First-principles data

ZrTiPt intermetallic [Imma, orthorhombic] was studied in r2SCAN meta-GGA, where its density equals 10.36 g/cm^3, its mean nearest-neighbour (NN) spacing equals 2.792 Å, its unit cell dimension a equals 5.353 Å, its b-axis lattice constant equals 5.431 Å, its unit cell dimension c equals 7.373 Å and its mean Pt-site bond distance (CN = 12) equals 2.896 Å.

W7Ru intermetallic [C2/m, monoclinic] was studied in r2SCAN meta-GGA, where its density equals 18.40 g/cm^3, its mean nearest-neighbour (NN) spacing equals 2.703 Å, its unit cell dimension a equals 5.470 Å, its b-axis lattice constant equals 8.895 Å, its unit cell dimension c equals 5.463 Å and its ∠(a, c) of the conventional cell equals 109.5 degrees.

Within HSE06 hybrid DFT, lutetium niobium sulfide (LuNbS4) [P2/c, monoclinic] is found to have a density of 5.194 g/cm^3, a mean nearest-neighbour (NN) spacing of 2.435 Å, a unit cell dimension a of 6.187 Å, a b-axis lattice constant of 6.552 Å, a unit cell dimension c of 6.428 Å and a ∠(a, c) of the conventional cell of 103.6 degrees.

Li2CdSiSeSTe2 [Cm, monoclinic] was studied in r2SCAN meta-GGA, where its density equals 4.133 g/cm^3, its mean nearest-neighbour (NN) spacing equals 2.392 Å, its unit cell dimension a equals 8.217 Å, its b-axis lattice constant equals 8.611 Å, its unit cell dimension c equals 7.171 Å and its ∠(a, c) of the conventional cell equals 124.5 degrees.

Within r2SCAN meta-GGA, L12 VIr3 is found to have a density of 18.85 g/cm^3, a mean nearest-neighbour (NN) spacing of 2.694 Å, a unit cell dimension a of 3.809 Å and a closest interatomic contact involving iridium of 2.694 Å. Experiment gives it a = 3.812 Å (L1_2).

Within r2SCAN+rVV10, WHfS2Se2 [R3m] is found to have a density of 7.622 g/cm^3, a mean nearest-neighbour (NN) spacing of 2.521 Å, a unit cell dimension a of 3.409 Å, a unit cell dimension c of 37.94 Å and a mean Hf-site bond distance (CN = 6) of 2.573 Å.

Within r2SCAN meta-GGA, Cd3PbS4 [Pm-3m] is found to have a density of 6.385 g/cm^3, a mean nearest-neighbour (NN) spacing of 2.796 Å, a unit cell dimension a of 5.593 Å, a mean interatomic distance between lead and its 6 nearest neighbouring atoms of 2.796 Å and a mean interatomic distance between cadmium and its 6 nearest neighbouring atoms of 2.796 Å.

lutetium scandium cobalt carbide (Lu2ScCo3C6) [C2, monoclinic] was studied in r2SCAN meta-GGA, where its density equals 8.091 g/cm^3, its mean nearest-neighbour (NN) spacing equals 1.793 Å, its unit cell dimension a equals 8.089 Å, its b-axis lattice constant equals 5.874 Å, its unit cell dimension c equals 5.574 Å and its ∠(a, c) of the conventional cell equals 94.00 degrees.

Ba8PdPtP2 [C2/m] was studied in r2SCAN meta-GGA, where its density equals 4.124 g/cm^3, its mean nearest-neighbour (NN) spacing equals 3.143 Å, its unit cell dimension a equals 15.80 Å, its b-axis lattice constant equals 9.261 Å, its unit cell dimension c equals 11.25 Å and its ∠(a, c) of the conventional cell equals 134.3 degrees.

Within r2SCAN meta-GGA, hafnium nickel silicide (HfNi2Si2) [I4/mmm, tetragonal] is found to have a density of 8.762 g/cm^3, a mean nearest-neighbour (NN) spacing of 2.371 Å, a unit cell dimension a of 3.724 Å, a unit cell dimension c of 9.623 Å and a mean Hf-site bond distance (CN = 16) of 2.958 Å.

Within r2SCAN meta-GGA, WC-type ZrSe is found to have a density of 7.023 g/cm^3, a mean nearest-neighbour (NN) spacing of 2.749 Å, a unit cell dimension a of 3.580 Å, a unit cell dimension c of 3.626 Å and a mean Zr-site bond distance (CN = 6) of 2.749 Å.

Within r2SCAN meta-GGA, Al2In2NP3 [Cm] is found to have a density of 4.061 g/cm^3, a mean nearest-neighbour (NN) spacing of 2.239 Å, a unit cell dimension a of 12.93 Å, a b-axis lattice constant of 3.777 Å, a unit cell dimension c of 6.661 Å and a ∠(a, c) of the conventional cell of 101.0 degrees.

cobalt platinum silicide (CoPtSi4) [P4/mmm, tetragonal] was studied in r2SCAN meta-GGA, where its density equals 7.197 g/cm^3, its mean nearest-neighbour (NN) spacing equals 2.343 Å, its mean interatomic distance between cobalt and its 8 nearest neighbouring atoms equals 2.315 Å and its mean interatomic distance between platinum and its 8 nearest neighbouring atoms equals 2.485 Å.

Within r2SCAN meta-GGA, CuPS [Pnma, orthorhombic] is found to have a density of 4.050 g/cm^3, a mean nearest-neighbour (NN) spacing of 2.144 Å, a unit cell dimension a of 11.08 Å, a b-axis lattice constant of 3.549 Å, a unit cell dimension c of 5.280 Å and a mean S-site bond distance (CN = 4) of 2.251 Å.

Zr4AuCu intermetallic [Cmmm, orthorhombic] was studied in r2SCAN meta-GGA, where its density equals 8.510 g/cm^3, its mean nearest-neighbour (NN) spacing equals 2.930 Å, its unit cell dimension a equals 4.600 Å, its b-axis lattice constant equals 11.54 Å, its unit cell dimension c equals 4.599 Å and its mean Au-site bond distance (CN = 12) equals 3.038 Å.

PNSe [I212121, orthorhombic] was studied in r2SCAN meta-GGA, where its density equals 3.488 g/cm^3, its mean nearest-neighbour (NN) spacing equals 1.817 Å, its unit cell dimension a equals 4.826 Å, its b-axis lattice constant equals 5.891 Å, its unit cell dimension c equals 8.302 Å and its mean Se-site bond distance (CN = 2) equals 2.255 Å.